Calculated properties

Task: estimate the DFT (PBEsol) result for Rh2NiPtAl4 (space group Amm2) (at 10 GPa) (remark: doubtful: the average over energy may be far from the value at the Fermi level itself, and can even change the other way).
Answer: density of states within about 0.2 eV of the Fermi energy 0.354 states/eV per atom

Q: What does rVV10 give for trigonal Ni2MoS2Se4 (space group P3m1, No. 156) (on the lattice of V2MoS2Se4)?
A: The density of states within about 0.2 eV of the Fermi energy is 0.459 states/eV per atom.